Calculated properties

crystal  case  theory  remark  standard Gibbs energy change at 25 °C [kJ/mol]
the aqueous conversion of [Pb(NH2OH)2(H2O)4]²⁺ (octahedral, singlet, ligand bound by 1 O on N and 1 amine N, protonated at O on N and amine N) to [Pb(NH2OH)2(H2O)3]²⁺ (square pyramidal, singlet, ligand bound by 1 O on N and 1 amine N, protonated at O on N and amine N)  balanced by liquid water; ligand, in any protonation state: hydroxylamine  ωB97M-V/SMD//B3LYP-D4 with 12 explicit outer waters and a learned potential's vibrations  not checked against measurements; unsure by about 10 kJ/mol  18.0
aqueous conversion of [Ga(C4H4O4)(H2O)5]⁺ (octahedral, singlet, ligand bound by 1 carboxyl O) to [Ga(C4H5O4)(OH)(H2O)4]⁺ (octahedral, singlet, ligand bound by 1 carboxyl O, protonated at carboxyl O)  balanced by liquid water; ligand, in any protonation state: succinate  ωB97M-V/SMD//B3LYP-D4 with 12 explicit outer waters and a learned potential's vibrations  not checked against measurements; unsure by about 10 kJ/mol  1.0